At the r2SCAN+rVV10 level, polar o-Hf0.5Zr0.5O2 with 6.25% of the cations replaced by Er and 1.56% of the O sites left vacant as compensation (epitaxially strained to the (111) plane of the polar phase at -2% biaxial strain, in its own lowest-energy orientation, single Hf15Zr15Er2O63 SQS) shows a CN_eff(Er) of 6.4, an average bond distance of Er to its bonded neighbors of 2.232 Å, a CN_eff(Hf) of 6.7, an average bond distance of Hf to its bonded neighbors of 2.117 Å, a CN_eff(Zr) of 6.6 and an average bond distance of Zr to its bonded neighbors of 2.129 Å.